NbSiSb (P4/nmm) by r2SCAN -> bulk modulus 142 GPa
ScSiTe3 (R-3) by HSE06+D3 -> formation energy -0.81 eV/atom
LiCuCoF6 (P42nm) by r2SCAN+U -> formation energy -2.29 eV/atom
Cs2Ba(O2)2 (Ibam) by HSE06 -> calculated least direct gap 4.35 eV
AgMn2FeSe4 (I-42m) by HSE06 -> calculated band gap 1.62 eV
LiMnVO4 (Cmcm) by a test of r2SCAN+U's magnetic order (no splitting calculated) -> mean altermagnetic splitting in HSE06 0.000 eV
MnAlSi (Fdd2), no spin by r2SCAN -> bulk modulus 191 GPa
LiFe2Br6 (Pnnm) by r2SCAN+U+rVV10 -> magnetic moment 0.11 μB/atom